With LAK ΔSCF on r²SCAN geometries, we obtain for a Ga atom (with a share of the trapped electrons; neighbours O at 1.84, 1.89 and 1.90 Å; nearest metal In at 2.60 Å; 2.03 Å from the defect) at an O vacancy holding one H (charge -1; as H on metal; the missing O was bonded to 1 Ga and 3 Zn; nearest metals Zn at 2.0 Å, Ga at 2.0 Å, In at 2.1 Å, Zn at 2.8 Å and Ga at 2.9 Å) in a-InGaZnO₄ (cooling rate 3 K/ps) (remark: not checked against measurements; a learned potential made the glass; metals trap two of the electrons, and in HSE06 such forms are almost never as stable as charge +1; without the cell's charged background, about 0.2 eV higher per unit of positive charge) a core-level Ga 2p binding-energy shift (relative to its element's mean in the defect-free film) of -0.75 eV.

With r²SCAN ΔSCF, we obtain for the Ga self-interstitial in β-Ga₂O₃ (charge +1, atom: Ga with 4 O at 1.95 to 2.04 Å and 1 Ga at 2.26 Å, part of the defect) (remark: such values missed their lab check, which had only other elements) a core-level Ga 2p binding-energy shift (relative to the mean over Ga's sites in the perfect crystal) of -0.31 eV, an initial-state part of the Ga 2p shift (relative to the mean over Ga's sites in the perfect crystal) of 0.36 eV and a final-state (screening) part of the Ga 2p shift (relative to the mean over Ga's sites in the perfect crystal) of -0.67 eV.